First-principles data

PtRhF5 [C2/c, #15] / r2SCAN meta-GGA / heat of formation: -1.50 eV/atom
Li2PtCl6 [P-31m, #162] / vdW-DF-cx / heat of formation: -1.25 eV/atom
TlBi(PO4)2 [I-4, #82] / r2SCAN meta-GGA / heat of formation: -1.87 eV/atom
orthorhombic In2Mo3O12 / r2SCAN meta-GGA / heat of formation: -2.04 eV/atom
vacancy-ordered double perovskite K2PdCl6 [Fm-3m] / vdW-DF-cx / heat of formation: -1.35 eV/atom [measured: formation enthalpy -1187 kJ/mol (single crystal, 298 K)]
K2BaO2 [P-4m2, #115] / r2SCAN+rVV10 / heat of formation: -1.70 eV/atom
GdY2Zn3 [P-3m1, #164] / r2SCAN meta-GGA / heat of formation: -0.37 eV/atom
Mg4Cu3Sn4 [P-4m2] / r2SCAN meta-GGA / heat of formation: -0.13 eV/atom
LaTbNi2Si4 [Amm2] / r2SCAN meta-GGA / heat of formation: -0.85 eV/atom
NbIrSn [F-43m] / r2SCAN meta-GGA / heat of formation: -0.65 eV/atom
chalcopyrite CuGaTe2 / HSE06 hybrid DFT / heat of formation: -0.43 eV/atom [measured: formation enthalpy -168.2 kJ/mol]
SrAlF5 [C2/c] / r2SCAN meta-GGA / heat of formation: -4.01 eV/atom